DFT results

Within PBEsol, PbSiGe2 (P-4m2) (-2% uniaxial deformation along [110]) is found to have an a-axis length of 4.124 Å, a c lattice constant of 24.18 Å, a crystal density of 6.150 g/cc, a mean nearest-neighbour distance of 2.515 Å, a minimum first-shell coordination distance d_min of Ge of 2.440 Å and a longest Ge bond length in the first coordination shell of 2.687 Å. W3MoS8 (Imm2) ((010) in-plane biaxial strain of +0.75%) was studied in GFN1-xTB (tight binding), where its mean atomic volume equals 17.4 Å³ per atom. Within PET-MAD-S 1.6 (machine-learned potential), Sr2MgWO6 (Fm-3m) is found to have a mean atomic volume of 12.4 Å³ per atom. Within HSE06@PBE, cubic PbZrO3 (Pm-3m) (started as Pmmm) is found to have a calculated direct gap E_g,dir of 3.479 eV. Within PBEsol, ZnHgSSe (R3m) is found to have a calculated direct gap E_g,dir of 0.170 eV. Within RPBE, tetragonal germanium oxide ((001) in-plane biaxial strain of -2%) is found to have a CBM effective mass of 0.17 mₑ. Within PBE, HfSnO4 (P21212) (remark: doubtful: it includes the strain energy of another functional's geometry) is found to have a formation energy per atom of -2.51 eV atom⁻¹. ZrGeSi2S8 (I-4) was studied in MACE-MPA-0 (machine-learned potential), where its elastic stiffness c11 equals 88.04 GPa, its elastic stiffness c12 equals 65.11 GPa, its elastic stiffness c13 equals 43.66 GPa, its elastic stiffness c33 equals 48.63 GPa and its elastic stiffness c44 equals -39.40 GPa. HfGeO4 (Pc) was studied in PBE0@PBE, where its calculated band gap equals 6.28 eV. Within r²SCAN, Sr2CaF6 (Immm) (at p = 15 GPa) is found to have a CBM effective mass of 0.55 mₑ. Within PBE+D3(BJ), InSbSe2Te (R3m) is found to have a Hill-averaged shear modulus G_H of 14.05 GPa, a Young's modulus (Voigt–Reuss–Hill average) of 37.51 GPa, an elastic stiffness c11 of 78.71 GPa, an elastic stiffness c12 of 35.01 GPa and an elastic stiffness c13 of 24.98 GPa. Within PBE, CdZn2O3 (Cm) (+2.25% uniaxial deformation along [100]) is found to have a mean atomic volume of 13.8 Å³ per atom.